Simulation summary

Calculations on a surface Si atom (bonded to 4 Co and 3 Si, and to Mo of the adsorbate; 1.5 Å below the adsorbate-free surface's top heavy atom) beside intact adsorbed MoO2Cl2 on (111)-oriented CoSi2 with a bare surface ending in the atomic planes Si, Co, Si (adsorbed at a surface density of 0.91 × 10¹⁴ per cm²) with r2SCAN+rVV10 (remark: partly dissociated, with a bond stretched by over 18%) yield a shortest bond length Si-Co of 2.19 Å, a longest bond length Si-Co of 2.36 Å, a shortest bond length Si-Si of 2.56 Å, a longest bond length Si-Si of 2.60 Å and a bond length Si-Mo (to the adsorbate) of 2.53 Å.